Simulation summary

compound  space group  system  functional  remark  result
tetragonal Ag2HgSe4Si  I-42m, No. 121  -  GW (G₀W₀@r²SCAN)  -  calculated VBM–CBM gap 1.0 eV
trigonal Ag2F9HgRb3  P-3m1, No. 164  -  r²SCAN  -  EFG Vzz (Hg) 4.58 ×10²¹ V/m²; EFG asymmetry parameter η at the Hg site 0.32; absolute value of eQV_zz/h at the mercury nucleus 42.8 MHz; highest Hg NQR frequency 21.8 MHz
monoclinic Ir2Ni3Rh2  C2/m, No. 12  -  r²SCAN  -  EFG Vzz (Ir) -3.81 ×10²¹ V/m²; EFG asymmetry parameter η at the Ir site 0.33; absolute value of eQV_zz/h at the iridium nucleus 75.2 MHz; highest Ir NQR frequency 38.3 MHz
cubic Ba2CaO6Pd  Fm-3m, No. 225  -  r²SCAN  -  spin-wave exchange stiffness D 760 meV Å²; Aex 4.2 pJ/m
tetragonal Ir12Mn3Ni  P4/mmm, No. 123  -  r²SCAN + spin-orbit coupling  -  magnetocrystalline anisotropy K -7.76 MJ/m³; MAE -2.7 meV per magnetic atom
ScAgAu2  Pmmn  197Au Mössbauer spectrum  r²SCAN  -  Mössbauer quadrupole splitting of gold 0.39 mm/s; EFG Vzz (Au) 3.65 ×10²¹ V/m²; EFG asymmetry parameter η at the Au site 0.17
BiTeBr on In2Se3-down  -  -  r²SCAN+rVV10  unreliable, as it has next to no gap  interfacial dipole step ΔV 0.009 eV
tetragonal IrKP  P4/nmm, No. 129  193Ir Mössbauer parameters  r²SCAN+rVV10  -  Mössbauer quadrupole splitting of iridium 1.35 mm/s; EFG Vzz (Ir) 8.77 ×10²¹ V/m²; EFG asymmetry parameter η at the Ir site 0.00
orthorhombic BaIrSi  Cmce, No. 64  193Ir Mössbauer parameters  r²SCAN  -  Mössbauer quadrupole splitting of iridium 4.92 mm/s; EFG Vzz (Ir) 29.5 ×10²¹ V/m²; EFG asymmetry parameter η at the Ir site 0.71
monoclinic O3SSr  P21/m, No. 11  calculated at 600 K  r²SCAN  -  four-phonon percentage of the total scattering rate of heat-carrying phonons 24; percentage contribution of tunneling to thermal conductivity 21
amorphous ZrO2  -  interstitial Fe  HSE  this method failed its lab check; a learned potential made the glass  site-to-site spread (1σ) of the (+4/+3) transition level above the valence band maximum 0.29 eV
Sr2PdCu4Sb3  P-4m2  -  r²SCAN  metallic, and in good metals electrons carry most of the heat  K/G 3.63; longitudinal sound velocity 3.80 km/s; transverse sound velocity 1.70 km/s; average sound speed v_avg 1.92 km/s; Debye temperature 207 K; theoretical minimum κL 0.53 W/m-K